DFT results

With r2SCAN+SOC, we obtain for Ni_Pd in Ca2PtPd in #225 (on 1 of 8 sublattice sites) a DOS near E_F (about ±0.4 eV) of 0.299 states/eV per atom.

With PBEsol, we obtain for BaCa4Zn in #123 a V/N of 37.0 Å³/atom.

Calculations on Cd_Mg in orthorhombic magnesium metasilicate perovskite (on 1 of 8 sublattice sites) with LDA yield a calculated largest energy gap near the Fermi level of 5.311 eV and a calculated energy gap between occupied and unoccupied states of 5.311 eV. When undoped MgSiO3 (enstatite, Pbca) is measured, the band gap is 8.8 eV (300 K, normal-incidence specular reflectance).

Calculations on Mg2Ir5CuB2 in P4/mbm with LDA (remark: doubtful) yield a DOS near E_F (about ±0.4 eV) of 0.517 states/eV per atom.

With r2SCAN+SOC, we obtain for Pd3AuZn4 in #123 (remark: doubtful: it includes the strain energy of another functional's geometry) an E_f of -0.50 eV atom⁻¹.

Calculations on the (101) surface of VW4Si3 in I4/mcm (10.7 Å film) with HSE12s yield a DOS near E_F (about ±0.2 eV) of 0.523 states/eV per atom.

With r2SCAN+rVV10, we obtain for PbN3Br (0 1 0) in #62 (6.3 Å thick) a surface energy per unit area of 0.38 J/m².

Calculations on Sn_Ga (next to 8 Ga and 4 Mn) in Mn2Ga3 in #83 (on 1 of 18 sublattice sites) with r2SCAN yield a DOS near E_F (about ±0.4 eV) of 0.465 states/eV per atom, a spin polarization P close to the Fermi level of -13.28 % and a largest atomic spin magnetic moment of 3.523 μB.

With r2SCAN, we obtain for α-cristobalite germanium dioxide (1 0 1) (4.1 Å thick) a surface energy per unit area of 0.42 J/m².

With r2SCAN, we obtain for CaAlAsO (11-20) in #186 (9.7 Å thick) a surface energy per unit area of 0.89 J/m².

With PBEsol, we obtain for Ag substituting for Au (7-fold site) in YScAu2Ge2 in P3m1 (1 in 8) (remark: doubtful: the average over energy may be far from the value at the Fermi level itself, and can even change the other way) a DOS near E_F (about ±0.4 eV) of 0.331 states/eV per atom.

Calculations on MnCo3Ga4 (1 1 0) in #123 (3.9 Å thick) with HSEsol (remark: doubtful: it includes the strain energy of another functional's geometry) yield a surface energy per unit area of 1.10 J/m².

Calculations on V_Ru^0 in Zr5RuSb3 in #193 (calculated in a cell of 36 atoms) with HSE06 yield a DOS near E_F (about ±0.4 eV) of 0.571 states/eV per atom.

Calculations on Ge_As in rock-salt indium arsenide (on 1 of 16 sublattice sites) with r2SCAN+D3(BJ)+SOC yield a DOS near E_F (about ±0.4 eV) of 0.499 states/eV per atom.

With evGW0@PBEsol, we obtain for SrLiCuO2 in #115 a calculated VBM–CBM gap of 3.23 eV.

With HSE06, we obtain for ordered AlZrTe0.5Se0.5 in #99 a DOS near E_F (about ±0.4 eV) of 0.518 states/eV per atom.